Task: estimate the RPBE//rev-vdW-DF2 result for H₂O₂* dissociation to 2 OH* on Mo(110) pre-covered with 8.9 Cl atoms/nm² (1.12 nm² surface supercell) (remark: an adsorbed state may be short-lived; only a state on top of the layer, and a chemisorbed one may have been missed; the barrier may be too high, as the path starts above the reactants' lowest state; the layer rearranges into a higher form than its reference, and a lower one may exist; the saddle is mainly another motion than the bond's breaking; the reactant is unbound in this method, so this means little).
Answer: activation energy from the adsorbed reactant 1.34 eV

Q: What does r2SCAN+rVV10//rev-vdW-DF2 give for the reaction Rh(MeCp)(chd)* → Rh(MeCp)* + chd* on Rh(111) precovered with 7.6 CO per nm² (1.57 nm² cell, chd: 1,3-cyclohexadiene) (remark: the same calculation in rev-vdW-DF2 missed its lab check on clean surfaces' barriers; the barrier may be too high, as the path starts above the reactants' lowest state; the slab's lower magnetic state isn't used)?
A: The activation energy from the adsorbed reactant is 1.26 eV.

Q: What does RPBE//rev-vdW-DF2 give for the reaction Ru(cymene)(tmm)* → Ru(tmm)* + cymene* on Ru(0001) precovered with 7.5 O per nm² (1.59 nm² cell, cymene: p-cymene, tmm: trimethylenemethane) (remark: the path may rise further; only an estimate, as no saddle converged; the reactant is unbound in this method, so this means little)?
A: The activation energy from the adsorbed reactant is 2.09 eV.

Q: What does r2SCAN+rVV10//rev-vdW-DF2 give for cyclo[CCH₂CH₂CHCHCHCH₂CH]* → cyclo[CCH₂CH₂CCHCH₂CHCH]* + H* on Ir(100) (remark: the same calculation in rev-vdW-DF2 missed its lab check)?
A: The activation energy from the adsorbed reactant is 0.36 eV.

Task: estimate the r2SCAN+rVV10//rev-vdW-DF2 result for the reaction cyclo[CH₂CH₂CH₂CH₂CH₂CH₂CH₂CH]* → cyclo[CH₂CH₂CH₂CH₂CH₂CH₂CHCH]* + H* on Al/Cu-terminated θ-CuAl₂(101) (remark: the same calculation in rev-vdW-DF2 missed its lab check).
Answer: activation energy from the adsorbed reactant 1.18 eV

Task: estimate the optB88-vdW//rev-vdW-DF2 result for the reaction Ni(tmeda)(C2H5)Cl* → Ni(tmeda)(C2H4)Cl* + H* on Al-terminated NiAl(100) (tmeda: tetramethylethylenediamine) (remark: the same calculation in rev-vdW-DF2 missed its lab check; a bond is so stretched that an adsorbate may be little more than its pieces; a pose with a barely broken bond is lower; the path may rise further; only an estimate, as no saddle converged).
Answer: activation energy from the adsorbed reactant 0.19 eV

Q: What does optB88-vdW//rev-vdW-DF2 give for Hf(HCl)NCl* → HfNCl* + HCl* on Hf/N-terminated HfN(100) (remark: the same calculation in rev-vdW-DF2 missed its lab check; freeing the products takes more than this barrier; a reactant or product has no intact minimum)?
A: The activation energy from the adsorbed reactant is 0.25 eV.

Task: estimate the optB88-vdW//rev-vdW-DF2 result for the reaction CHNHC* → CHNC* + H* on Co/Si-terminated CoSi2(110) (remark: the same calculation in rev-vdW-DF2 missed its lab check).
Answer: activation energy from the adsorbed reactant 0.69 eV